DFT results

an isolated B adatom on Ru(0001) was studied in r2SCAN+rVV10 (remark: the program warned about an electronic state), where its E_hcp − E_fcc equals -0.408 eV.